Computed values

At the HSE (33% exact exchange) defect energies in mass action level, SnS doped to 10^18.82 cm⁻³ with lithium and grown at 350 °C with the anion chemical potential a fraction 1 of the way from the anion-poor to the anion-rich limit (remark: in holes, at the solubility limit) shows a log10 of the doping limit per cm³ of 19.50.
According to VASP (PBEsol), GaAs doped to 10^15.5 atoms/cm³ with beryllium and to 10^17.5 atoms/cm³ with oxygen (grown at 600 °C, anion share 0.8) (remark: in holes, at the solubility limit) has a log10 of the doping limit per cm³ of 16.38.
According to our DFT code (r2SCAN), WS2 doped to 10^19.8 cm⁻³ with tantalum and grown at 1100 °C with the anion chemical potential a fraction 0.3 of the way from the anion-poor to the anion-rich limit (remark: in holes, at the solubility limit) has a log10 of the doping limit per cm³ of 20.82.
According to VASP (PBEsol), ZnTe doped to 10^17 cm⁻³ with phosphorus and grown at 700 °C with the anion chemical potential a fraction 0.3 of the way from the anion-poor to the anion-rich limit (remark: in holes, at the solubility limit) has a log10 of the doping limit per cm³ of 19.87.
At the HSE06 defect energies in mass action level, hexagonal 4H-SiC with Al at a doping level of 10^17.75 cm⁻³ (growth conditions: 1550 °C, anion share 1) (remark: in holes, at the solubility limit) shows a log10 of the doping limit per cm³ of 18.18.
At the DFT code (r2SCAN) level, Si:Ga (N_Ga = 10^19.85 cm⁻³, T_growth = 900 °C) (remark: in holes, at the solubility limit) shows a log10 of the doping limit per cm³ of 20.09.
According to HSE (25% exact exchange in Si, 33% in Ge) defect energies in mass action, Ge:Ga (N_Ga = 10^20.35 cm⁻³, T_growth = 550 °C) (remark: in holes, at the solubility limit) has a log10 of the doping limit per cm³ of 20.40.
At the DFT code (r2SCAN) level, GaSb doped to 10^19 cm⁻³ with zinc and grown at 700 °C with the anion chemical potential a fraction 1 of the way from the anion-poor to the anion-rich limit (remark: in holes, at the solubility limit) shows a log10 of the doping limit per cm³ of 20.80.